[r2SCAN + a Boltzmann size-effect model] L10 ZnPt, no grain boundaries, completely diffuse surface scattering, orientation average (remark: not checked against measurements; its bulk resistivity comes from a calculation that missed its lab check): thin-film resistivity at 295 K and 5 nm thickness = 12.5 micro-ohm cm, thin-film resistivity at 295 K and 10 nm thickness = 8.30 micro-ohm cm, thin-film resistivity at 295 K and 20 nm thickness = 5.91 micro-ohm cm, thin-film resistivity at 295 K and 50 nm thickness = 4.29 micro-ohm cm
[r²SCAN] interstitial hydrogen in amorphous InGaZnO₄, structure 7, 168 atoms per cell, E_F = E_C, μ = ½E(H₂) (remark: a learned potential made the glass; not checked against measurements): lowest defect formation energy over all sites, charge state +1 = -1.25 eV, energy of formation at the most favourable site (charge -1, only the hydride included at -1) = 0.82 eV
[HSE06] free-standing 2H-MoTe₂ monolayer with an Cr interstitial inside the layer (remark: such sites, shapes and spins missed their lab check): shortest Cr–Mo bond length, charge state 0 = 2.43 angstrom, Bader charge of the Cr atom in charge state 0 = 0.60 e, shortest Cr–Mo bond length, charge state -1 = 2.43 angstrom, Bader charge of the Cr atom in charge state -1 = 0.59 e, shortest Cr–Te bond length, charge state -2 = 2.61 angstrom, Bader charge of the Cr atom in charge state -2 = 0.78 e
[ωB97M-V//ωB97X-D3(BJ)] gas-phase dissociation SeH(OtBu)⁺ → SeH⁺ + OtBu (remark: not checked against measurements; the ion is at best metastable): reaction energy for dissociation at 0 K = 3.68 eV
[r²SCAN] HfO₂ in the orthorhombic Pbcn structure with 6.25% Ce substitution on the cation sublattice, Hf₃₀Ce₂O₆₄ SQS supercell, one configuration, matched to the polar phase's (001) plane at 0% biaxial strain, own lowest-energy orientation (remark: not checked against measurements): energy difference from the polar Pca2_1 film, E − E_film(Pca2_1) = 39.9 meV per formula unit
[HSE06] V_O in a-In-Ga-O (In:Ga = 1:1), average over 8 sites with 3 In + 1 Ga around the O site, E_F at the CBM, relative to ½O₂ (remark: a learned potential made the glass; not checked against measurements; some of its traps are shallow in r2SCAN, and may ionise in a larger cell): formation energy in charge state 0 = 3.79 eV
[r2SCAN+rVV10] wurtzite GaN co-doped with Ca (8.33% of cation sites) and Ti (8.33% of cation sites), zero stress, one Ga₄₀Ca₄Ti₄N₄₈ special quasirandom structure (SQS): N effective coordination number = 3.8, mean bond length around N = 1.954 angstrom
[optB86b-vdW on r2SCAN geometries] Ta₂N (tantalum nitride) (space group P-31m, No. 162), Moᵢ center (remark: not checked against measurements; a lower, disordered structure isn't counted; it pushes an atom of N off its site): E_sol(Mo) vs. bulk Mo = 8.07 eV
[transition-state theory on r2SCAN+rVV10] one adsorbed H atom on an Ir(111) substrate (remark: this method missed its lab check on barriers; a lower route may have been missed): adatom hop rate per path along the easy diffusion direction at 25 °C = 6.5e+10 s⁻¹, adatom hop rate per path along the easy diffusion direction at 100 °C = 2e+11 s⁻¹, adatom hop rate per path along the easy diffusion direction at 250 °C = 7.5e+11 s⁻¹, adatom hop rate per path along the easy diffusion direction at 400 °C = 1.6e+12 s⁻¹
[HSE06 on r2SCAN geometries] amorphous multicomponent oxide with In, Ga and Zn cations in a mole ratio of 3:1:2, O atom (bonded to 3 In and 1 Zn at 1.96 to 2.18 Å), defect-free, melt-quenched sample 1 (remark: such values missed their lab check; a learned potential made the glass): ¹⁷O quadrupolar coupling constant C_Q = 3.41 MHz
[r2SCAN+rVV10] wurtzite GaN with Be on 25% of the cation sites and Si on 25% of the cation sites, stress-free, one quasi-random Ga24Be12Si12N48 cell (remark: not checked against measurements): v_L along c at constant D = 9.37 km s⁻¹
[PBEsol on r2SCAN+rVV10 geometries] rutile TiO₂ with 2 Y_Ti and 1 V_O per 8-f.u. cell, lowest-energy ordering identified, epitaxial (110) film strained biaxially by -2%, P1, parent rutile axes with a ≤ b (remark: not checked against measurements; for one orientation of the dopants): site-averaged aa component of the O Born effective charge tensor = -2.56 e, average O Born charge Z* parallel to b = -2.56 e, average Born effective charge of O along the c axis = -2.96 e
[r²SCAN] P42/nmc ZrO₂ containing 12.5 cation% La, 6.25 cation% Si and compensating vacancies on 3.12% of O sites, zero stress, one Zr₂₆La₄Si₂O₆₂ special quasirandom structure (SQS) (remark: not checked against measurements; the tetragonal cell is distorted, and is tetragonal only on average): shortest cell edge in the pseudocubic setting = 5.166 angstrom, pseudocubic lattice parameter b_pc, with a_pc ≤ b_pc ≤ c_pc = 5.213 angstrom, longest pseudocubic lattice parameter = 5.223 angstrom
[r²SCAN] ZnO (zinc oxide), Mn_{Zn} center, M_tot = 3 μ_B at q = +2, M_tot = 4 μ_B at q = +1 (remark: one charge would lose its carrier to a band; such barriers missed their lab check, and real ones can be far lower): height of the crossing point above the initial-state minimum in the configuration coordinate diagram, hole capture at q = +1 = 0.30 eV
[LAK on r2SCAN geometries] amorphous In-Ga oxide (In:Ga = 1:5), O atom (bonded to 3 Ga; 2.45 Å from the defect) at an O vacancy (charge 0; the missing O was bonded to 2 In and 2 Ga; nearest metals In at 2.0 Å, In at 2.0 Å, Ga at 2.1 Å, Ga at 2.5 Å and Ga at 3.1 Å) (remark: such values missed their lab check; a learned potential made the glass): ¹⁷O quadrupolar coupling constant C_Q = 6.07 MHz
[HSE06 ΔSCF on r2SCAN+rVV10 geometries] gaseous tris(dimethylamido)(isopropyl)tin (Sn(iPr)(NMe2)3), C atom (bonded to 3 H and N; one of 6 alike), single molecule in vacuum: vacuum-referenced C 1s core-level binding energy calibrated against one experimental peak = 290.81 eV, C 1s CLS relative to C coordinated to 4 H in an isolated CH₄ molecule = -0.03 eV
[ωB97M-V/C-PCM//B3LYP-D4] aqueous B-N scission with HF₂⁻ as the etching species (B(OH)₂-NHSiH₃ cluster for SiBN), 3 additional explicit water molecules, 1 M etchant, associative mechanism (remark: this method missed its lab check): reactant-complex free energy at 25 °C, referenced to the free reactants = 21.8 kJ/mol, ΔG_TS1 referenced to the separate reactants (B–F bond making and H transfer, T = 25 °C) = 71.4 kJ/mol, ΔG(INT1, adduct) at 25 °C relative to separated reactants = 41.9 kJ/mol, Gibbs free energy of TS2 (2 H transfers) relative to the separated reactants at 25 °C = 64.6 kJ/mol, G_rel of intermediate 2 (adduct, 25 °C, reference: reactants at infinite separation) = 13.7 kJ/mol, free energy at 25 °C of the third activated complex (cleavage of the B-N bond) with the separated reactants taken as zero = 28.4 kJ/mol
[r2SCAN+rVV10] clean Co(0001) surface, surface Co atom (bonded to H and 9 Co, and to S of the adsorbate; 0.1 Å above the adsorbate-free surface's top heavy atom) beside the adsorbed product of the step EtSH → SEt* + H* (EtSH dissociates at a bond to H), coverage = 1.19/nm2 (remark: the product may have lower forms): d(Co–H) = 1.73 angstrom, min. Co-Co bond distance = 2.44 angstrom, longest Co–Co bond length = 2.55 angstrom, interatomic distance of the Co-S bond (substrate to adsorbate) = 2.27 angstrom
[optB88-vdW//rev-vdW-DF2] SiF2 adsorbed on Si/Ti-terminated C54-TiSi2(131) (axes a < b < c) (remark: the same calculation in rev-vdW-DF2 missed its lab check on binding energies): free energy of adsorption with harmonic vibrational contributions at 200 °C and 10 Pa = -1.12 eV, free energy of adsorption with harmonic vibrational contributions at 300 °C and 10 Pa = -0.86 eV, free energy of adsorption with harmonic vibrational contributions at 400 °C and 10 Pa = -0.60 eV
[rev-vdW-DF2] α-cristobalite SiO2(101) with 4.9 single silanols per nm², ordered monolayer of the silanetriol C8H20O3Si (O-H* + R-Si(OH)3 → O-Si(OH)2R* + H2O, R = octyl) (remark: not checked against measurements; the silanes aren't cross-linked; a small difference, which magnifies errors): reaction energy per additional molecule as coverage goes from 2.45 to 4.90 nm⁻² (negative if favourable) = -1.2 eV
[LAK on r2SCAN geometries] amorphous Ga-Zn oxide (Ga:Zn = 2:1), O atom (bonded to 3 Ga; 3.06 Å from the defect) at an O vacancy holding two H (charge +2; as one H on metal and a hydroxyl; the missing O was bonded to 3 Ga; nearest metals Ga at 1.6 Å, Ga at 2.0 Å, Ga at 2.3 Å, Zn at 3.1 Å and Ga at 3.2 Å) (remark: such values missed their lab check; a learned potential made the glass): ¹⁷O quadrupolar coupling constant C_Q = 6.21 MHz
[r2SCAN-D4//ωB97X-D3(BJ)] gas-phase dissociative electron attachment e⁻ + SiH(NMe2)3 → Si(NMe2)3 + H⁻ (remark: not checked against measurements): thermochemical threshold E_th(0 K) = 3.08 eV
[ωB97X-D3(BJ)] gaseous SnMeCl2⁻, singlet, anion of: dichloro(methyl)tin: stockholder (Hirshfeld) charge on Sn = 0.09 e, charge on the methyl ligand from Hirshfeld population analysis = -0.28 e, charge on each chlorine atom by Hirshfeld partitioning = -0.41 e
[harmonic transition-state theory on r2SCAN+rVV10//rev-vdW-DF2] loss of one H atom from adsorbed CH₃C(O)₂CHC(CH₃)O to the Mo(110) surface, leaving CH₃C(O)₂CHC(CH₂)O* and H* (remark: the same calculation in rev-vdW-DF2 missed its lab check on barriers): log10 of the forward rate coefficient in s⁻¹ at 200 °C = 9.2, log10 of the forward rate coefficient in s⁻¹ at 300 °C = 9.9, log10 of the forward rate coefficient in s⁻¹ at 400 °C = 10.3, log₁₀(k_−1/s⁻¹), reverse step, per site with θ = 1 for each reacting adsorbate, T = 300 °C = 4.2
[r2SCAN+rVV10] one Ni atom on free-standing monolayer 1H-MoSe2 with two Se vacancies, one in each face and as close as they can be (remark: this method missed its lab check; the top is a crossing of two electronic states): saddle-point energy for passing through, measured from the free-atom limit = -2.53 eV, ΔE_TS for passing through the sheet (ref. bulk Ni) = 2.31 eV, saddle-point energy for permeation through the sheet, relative to an adatom on the pristine sheet = 0.31 eV
[r²SCAN] In-Ga-O in the amorphous phase (In:Ga at. ratio 3:1), Ga atom (bonded to 5 O; 2.79 Å from the defect) at interstitial H (charge -1; as H on metal; nearest metals In at 1.8 Å, In at 1.9 Å, Ga at 2.8 Å, Ga at 3.2 Å and In at 3.5 Å) (remark: not checked against measurements; a learned potential made the glass; usually not the lowest form at this charge; without the cell's charged background, about 0.2 eV higher per unit of positive charge; with the core hole its sign may differ): initial-state Ga 1s core-level binding energy shift relative to the Ga average in the defect-free film = 0.17 eV, ΔE_B(Ga 1s, initial state) with respect to the same site in the defect-free cell = -0.04 eV
[B2GP-PLYP-D3(BJ)//ωB97X-D3(BJ)] the gas-phase dissociative ionization e⁻ + MoO2(NEt2) → MoO(NEt2) + O⁺ + 2 e⁻ (remark: not checked against measurements): thermochemical threshold E_th(0 K) = 20.52 eV
[LAK on r2SCAN geometries] amorphous Ga₂O₃ (a-Ga₂O₃), Ga atom (neighbours O at 1.91, 1.91, 1.91 and 1.92 Å; nearest metal Ga at 2.90 Å; 1.66 Å from the defect) at an O vacancy (charge +1; the missing O was bonded to 3 Ga; nearest metals Ga at 1.7 Å, Ga at 2.0 Å, Ga at 2.3 Å, Ga at 3.3 Å and Ga at 3.3 Å) (remark: a learned potential made the glass; this form is never the stable one in HSE06): s contribution to the local spin moment in the PAW sphere = 0.033 electrons, p contribution to the atom's net spin in its projector augmented-wave (PAW) sphere = 0.043 electrons, n_d↑ − n_d↓ in the atom's PAW sphere = 0.017 electrons
[ωB97M-V//ωB97X-D3(BJ)] gas-phase dissociation Sn(NMe2)3⁻ → Sn(NMe2)2⁻ + NMe2 (remark: not checked against measurements): reaction energy for dissociation at 0 K = 2.63 eV
[HSE06+rVV10 on r2SCAN+rVV10 geometries] free-standing monolayer h-BN with a four-atom hole (one N and its three neighbours) whose 6 rim atoms each carry one H, periodic sheet model, 74 atoms per supercell: highest occupied molecular orbital (HOMO) energy with respect to vacuum = -6.55 eV, E_LUMO − E_vac = -1.15 eV
[rev-vdW-DF2] Si-terminated NbSi₂(10-12) surface with one Si atom at 1.9 Å depth replaced by Ni (remark: this method missed its lab check on pure metals): ΔE_subst with ferromagnetic Ni(s) as source and Si(s) as sink = 1.02 eV, segregation energy E_seg with respect to the same type of site at a depth of 4.1 Å (negative if this site is favoured) = -0.26 eV
[r2SCAN+rVV10] β-Si3N4(0001) with 6.0 NH2 and 6.0 NH per nm², band of the rock of CH3 bonded to N (the 3rd highest in wavenumber of 4 such; 4 modes per cell) at the reacting site after the step N-H* + HfCp(NMe2)3 → N-Hf(C5H5)(NMe2)2* + HNMe2, 1.5 nm² cell (remark: not checked against measurements; the product may have lower forms): infrared intensity I_⊥ (per cell, field perpendicular to the surface plane) = 2.2 km/mol